MACE-MPA-0+D3(BJ) (machine-learned potential) gives ordered AlP0.5As0.5 [R3m] (remark: without LO-TO splitting) a maximum zone-center phonon frequency (no LO-TO splitting) of 412 cm-1.

MACE-MPA-0 (machine-learned potential) predicts that Au4 P2 Sr1 [R-3m] (remark: without LO-TO splitting) has a maximum zone-center phonon frequency (no LO-TO splitting) of 159 cm-1.

PBE gives titanium monosilicide [Cmmm] (+1% biaxial strain in (010), no Poisson relaxation) (remark: without LO-TO splitting) a maximum zone-center phonon frequency (no LO-TO splitting) of 336 cm-1.

PET-OMAD-S+D3(BJ) (machine-learned potential) predicts that GeHf2N4 [P21/m] (remark: without LO-TO splitting) has a maximum zone-center phonon frequency (no LO-TO splitting) of 890 cm-1.

MACE-MPA-0 (machine-learned potential) gives Mg3SbBi [P3m1] (+1.6% biaxial strain in the (0001) plane, other dimensions held) (remark: without LO-TO splitting) a maximum zone-center phonon frequency (no LO-TO splitting) of 209 cm-1.

rigid-ion Morse (force field) predicts that titanium orthosilicate [P2] (remark: without LO-TO splitting) has a maximum zone-center phonon frequency (no LO-TO splitting) of 1041 cm-1.

r2SCAN predicts that B2 N1 P1 [P3m1] (under uniaxial strain of +1% in the [1-100] direction) (remark: without LO-TO splitting) has a maximum zone-center phonon frequency (no LO-TO splitting) of 967 cm-1.

r2SCAN gives lanthanum yttrium oxide [P-3m1] (biaxially strained by +3.6% in the (0001) plane) (remark: without LO-TO splitting) a maximum zone-center phonon frequency (no LO-TO splitting) of 555 cm-1.

PBE gives double perovskite Sr2AlSbO6 (under uniaxial strain of +1.5% in the [110] direction) (remark: without LO-TO splitting) a maximum zone-center phonon frequency (no LO-TO splitting) of 771 cm-1.

LDA gives ordered In0.5Ga0.5Te [R3m] (remark: without LO-TO splitting) a maximum zone-center phonon frequency (no LO-TO splitting) of 253 cm-1.

In the lab, unstrained TiO2 (rutile, P42/mnm) shows a highest zone-centre phonon of 826 cm⁻¹ (B2g, highest Raman-active mode). vdW-DF-C09 predicts that α-PbO2-type titanium dioxide (under uniaxial strain of -0.5% in the [001] direction) (remark: without LO-TO splitting) has a maximum zone-center phonon frequency (no LO-TO splitting) of 817 cm-1.

PBE gives CsCl-type iron monoaluminide (+2.4% biaxial strain in (001), no Poisson relaxation) (remark: without LO-TO splitting) a maximum zone-center phonon frequency (no LO-TO splitting) of 320 cm-1.

PBE gives YNiBi [F-43m] (on the lattice of YPtBi) (remark: doubtful: the smearing may have much effect on the result; without LO-TO splitting) a maximum zone-center phonon frequency (no LO-TO splitting) of 136 cm-1.

rev-vdW-DF2 gives ordered ZnSe0.5Te0.5 [P-4m2] (remark: without LO-TO splitting) a maximum zone-center phonon frequency (no LO-TO splitting) of 196 cm-1.

EAM (force field) predicts that Cu2 Pt1 [P-3m1] (biaxially strained by +1.5% in the (0001) plane) (remark: without LO-TO splitting) has a maximum zone-center phonon frequency (no LO-TO splitting) of 245 cm-1.

vdW-DF-cx gives Al1 Cl1 Cu1 N1 [R3m] (remark: without LO-TO splitting) a maximum zone-center phonon frequency (no LO-TO splitting) of 723 cm-1.